DFT results

Task: estimate the HSE result for Si on As's site next to a vacancy of As in zinc-blende GaAs (F-43m) (charge +1, spin 1/2, about Cs symmetry, nucleus: As with 4 Ga at 2.45 to 2.48 Å, 2.46 Å from the atom with the most spin, mean of 2 alike) (remark: this charge is never the stable one; the isotropic part lacks core polarization; in a test radical the isotropic part was over 25% off the all-electron value).
Answer: ⁷⁵As A-tensor principal value closest to zero 14.2 MHz, ⁷⁵As hyperfine principal component A_2 (ordered by magnitude) 17.6 MHz and principal HFCC A(⁷⁵As), greatest in magnitude 54.9 MHz